Computed values

| formula | case | theory | remark | smallest-magnitude principal value of the ⁵¹V hyperfine tensor [MHz] | intermediate-magnitude principal value of the ⁵¹V hyperfine tensor [MHz] | largest-magnitude principal value of the ⁵¹V hyperfine tensor [MHz] | ⁵¹V isotropic HFCC (core polarisation only) [MHz] |
|---|---|---|---|---|---|---|---|
| 4H-carborundum | Mg dopant on a Si site next to a vanadium dopant on a Si site, 4H polytype, charge +1, spin 1, on the hexagonal site of Si and the quasi-cubic site of Si, about Cs symmetry, nucleus: V with 4 C at 1.82 to 1.97 Å, part of the defect, 3.82 Å from the atom with the most spin | HSE06 | transition-metal guests' couplings missed their lab check | 1.07 | 2.28 | 3.84 | 2.08 |